Computed values

According to PBEsol, tetragonal PoGa₂Te₄ (I4/m, tetragonal) has an effective mass of electrons of 0.16 m_0.

According to TM, rhombohedral BSiAsN₄ (R3, rhombohedral) has an effective mass of electrons of 0.65 m_0.

At the PBEsol level, tetragonal CuAl₃As₂Te₂ (P4̄m2, tetragonal) shows an effective mass of electrons of 0.38 m_0.

According to PBEsol, Na5PS (P4/mmm) has an effective mass of electrons of 0.13 m_0.

According to r2SCAN+D3(BJ), monoclinic NbOBr₂I (C2/m, monoclinic) (remark: doubtful) has an effective mass of electrons of 2.40 m_0.

At the r2SCAN level, half-Heusler YNiBi (F4̄3m, cubic) (at 4 GPa) shows an effective mass of electrons of 0.70 m_0.

According to r2SCAN+rVV10, orthorhombic BaCa₂F₆ (Immm, orthorhombic) has an effective mass of electrons of 0.56 m_0.

According to LDA, monoclinic CsNaSn₂O₃ (C2, monoclinic) has an effective mass of electrons of 0.64 m_0.

According to HSE06, Mg2Zn3STe4 (R3m) has an effective mass of electrons of 0.22 m_0.

At the TASK level, orthorhombic InGaMgO₄ (Imma, orthorhombic) shows an effective mass of electrons of 0.33 m_0.

According to PBEsol, orthorhombic CaZrO₃ (Cmcm, orthorhombic) has an effective mass of electrons of 0.77 m_0.

At the HSE06 level, orthorhombic ZnPb₃O₄ (Pmm2, orthorhombic) shows an effective mass of electrons of 0.62 m_0.

At the HSE06 level, monoclinic Rb₃NaAuICl₂ (Pm, monoclinic) shows an effective mass of electrons of 0.65 m_0.

At the EV93 level, rhombohedral SnZnSe₂ (R3m, rhombohedral) shows an effective mass of electrons of 0.18 m_0.

At the WC level, tetragonal LiCuInAlSe₄ (I4̄, tetragonal) shows an effective mass of electrons of 0.15 m_0.

According to MS0, cubic LiTaOsSn (F4̄3m, cubic) has an effective mass of electrons of 0.40 m_0.